Simulation summary

We ran optB88-vdW on LiIn₂BiSe₂ [I-4m2, no. 119] (remark: doubtful) and found that its electronic DOS in a window of about ±0.4 eV centered on the Fermi energy is 0.137 states/eV per atom.
We ran HSE06 hybrid DFT on ZnS [Cm] and found that its a-axis lattice constant is 6.641 Å, its b-axis length is 3.834 Å and its lattice constant c is 15.85 Å.
We ran r²SCAN+SOC on SrRuGe₃(100) [I4mm, no. 107] (11.1 Å thick) and found that its electronic DOS in a window of about ±0.2 eV centered on the Fermi energy is 0.542 states/eV per atom.
We ran HSE06 hybrid DFT on CaCo₂Ga₃ [Cmcm, no. 63] and found that its electronic DOS in a window of about ±0.4 eV centered on the Fermi energy is 0.399 states/eV per atom.
When Ga5AlPSb5 [P1] is calculated with r²SCAN+rVV10, the calculated energy separation between the highest filled and lowest empty states is 0.000 eV.
We ran HSE06 hybrid DFT on CaMgGa₂(110) [Fm-3m, no. 225] (7.3 Å thick) and found that its work function is 3.67 eV.
When the point defect Cd_Ga in MgPd₂Ga [P4/mmm, no. 123] (1 out of 8) is calculated with OFR2, the electronic DOS in a window of about ±0.4 eV centered on the Fermi energy is 0.392 states/eV per atom.
When YPdAl [Pnma] is calculated with MS1 (remark: doubtful: it includes the strain energy of another functional's geometry), the heat of formation is -0.97 eV atom⁻¹.
We ran rVV10 on the point defect Br_Te in tetradymite-type Bi₂Te₂Se [R-3m, no. 166] (1 out of 14) and found that its calculated energy separation between the highest filled and lowest empty states is 0.000 eV.
When PdPtNi6B4 [Amm2] is calculated with DFT (PBEsol), the heat of formation is -0.26 eV atom⁻¹.
When VW₂Ge₃Si₃ [I4mm, no. 107] is calculated with HSE06 hybrid DFT, the electronic DOS in a window of about ±0.2 eV centered on the Fermi energy is 0.233 states/eV per atom.
We ran DFT (PBEsol) on TaNbSi [Fmmm, no. 69] and found that its electronic DOS in a window of about ±0.4 eV centered on the Fermi energy is 0.652 states/eV per atom.
We ran r2SCAN meta-GGA on ZnCd₅O₆ [P31m, no. 157] and found that its polycrystalline shear modulus in the Voigt-Reuss-Hill approximation is 19.12 GPa, its Hill-averaged Young's modulus is 54.28 GPa, its mixing energy relative to ZnO and CdO in the P63mc structure is 6.003 meV per atom, its VRH Poisson's ratio is 0.419, its polycrystalline longitudinal elastic wave velocity v_l is 4.609 km s⁻¹ and its polycrystalline shear wave velocity is 1.716 km s⁻¹.
We ran SevenNet-l3i5 (machine-learned potential) on the (100) facet of CoGe (cobalt monogermanide) [Pnma, no. 62] (10.7 Å thick) and found that its specific surface energy is 1.71 J/m2.
When Ru substituting for Ge in Sr2GeO4 [P21/c] (1 in 4) is calculated with DFT (PBEsol), the a-axis lattice constant is 5.779 Å, the b-axis length is 7.138 Å, the lattice constant c is 11.31 Å, the avg. dopant–NN distance (4 neighbors) is 1.893 Å and the relative change in volume per atom is -0.137 %.
When the point defect Be_Sn in α-PbO2-type tin dioxide [Pbcn, no. 60] (1 out of 8) is calculated with DFT (PBEsol), the substitution energy E_sub is 3.57 eV.